DFT results

At the HSEsol level, Mg14Cd6Zn14SnSe35 (Cm) shows a formation energy from the elements of -1.02 eV atom⁻¹.

According to DFT-HSE06, monoclinic copper zinc silicon sulfide (P2₁/c) (spin polarization neglected) has a formation energy from the elements of -0.66 eV atom⁻¹.

According to r2SCAN+rVV10, K2MgSnSe4 (I-42m) has a formation energy from the elements of -1.18 eV atom⁻¹.

According to r2SCAN+rVV10, tetragonal Cs₂Mg₂₅H₅₂ (I4̄2m) has a formation energy from the elements of -0.27 eV atom⁻¹.

According to DFT-r2SCAN, Ni6CuZnN2 (Pm-3m) has a formation energy from the elements of -0.10 eV atom⁻¹.

According to r2SCAN+D4, rhombohedral Ge₂AsTe₃Cl (R3̄m) has a formation energy from the elements of -0.16 eV atom⁻¹.

According to DFT-r2SCAN, cubic K₃InF₆ (Pn3̄) has a formation energy from the elements of -2.98 eV atom⁻¹.

According to DFT-r2SCAN, orthorhombic Lu₂InSi₂ (Pbam) has a formation energy from the elements of -0.64 eV atom⁻¹.

According to r2SCAN+U, cubic MnRh₂O₄ (Fd3̄m) has a formation energy from the elements of -1.33 eV atom⁻¹.

At the DFT-r2SCAN level, rhombohedral TlMg₆AlSn₈(BO₃)₁₆ (R3̄) shows a formation energy from the elements of -2.42 eV atom⁻¹.

According to DFT-r2SCAN, Pt7Cu2Zn11 (P4/mmm) has a formation energy from the elements of -0.48 eV atom⁻¹.

According to DFT-r2SCAN, orthorhombic Na₂ReN₃ (Cmc2₁) has a formation energy from the elements of -0.41 eV atom⁻¹.